At the RPBE level, Ar_Ni at the 1/2⟨110⟩ edge dislocation in nickel (space group Fm-3m, no. 225) (Burgers vector 1/2⟨110⟩, line along ⟨112⟩, glide plane (111), one defect per 8.7 Å of line) shows a shortest bond length of Ar at the dislocation core of 2.52 Å, a Löwdin charge on Ar at the dislocation core of 0.21 e, a m_Hirshfeld(Ar) at the dislocation core of 0.01 μ_B, a lowest-energy site to core center distance of 3.1 Å and a percentage excess in Voronoi volume at its preferred site in the pristine core of 6.4 %.